BaAgZn2 [R-3m] by DFT-r2SCAN => bulk modulus 43 GPa